Computed values

compound; symmetry; case; method; result
ThTi2O6; No. 15; -1% uniaxial strain parallel to [010]; r2SCAN; "maximum first-shell Ti–neighbour separation r_max 2.028 angstrom; average transverse strain 0.346 %"
Ti7NiSi8; No. 6; +2.4% (001) biaxial strain; r2SCAN; "maximum first-shell Ti–neighbour separation r_max 2.778 angstrom; strain perpendicular to the (001) plane -2.184 %"
Ca2Ti2MnO8; No. 12; +2% (001) biaxial strain; PBEsol; "maximum first-shell Ti–neighbour separation r_max 2.108 angstrom; strain perpendicular to the (001) plane -1.963 %"
TiTaC2; No. 10; -1.5% uniaxial strain parallel to [001]; r2SCAN; "maximum first-shell Ti–neighbour separation r_max 2.220 angstrom; average transverse strain 0.344 %"
NbTi3O8; P2/m; -0.5% biaxial strain in the (010) plane; PBEsol; "maximum first-shell Ti–neighbour separation r_max 2.003 angstrom; strain perpendicular to the (010) plane 0.382 %"
TiSiS2; No. 25; -; PBE+D3(BJ); maximum first-shell Ti–neighbour separation r_max 2.517 angstrom
HfTiS4; Cmmm; +4.5% biaxial strain in the (001) plane; PBE; "maximum first-shell Ti–neighbour separation r_max 2.657 angstrom; strain perpendicular to the (001) plane -2.818 %"
HfTi2C3; No. 12; -1% uniaxial strain parallel to [100]; PBE; "maximum first-shell Ti–neighbour separation r_max 2.246 angstrom; average transverse strain 0.229 %"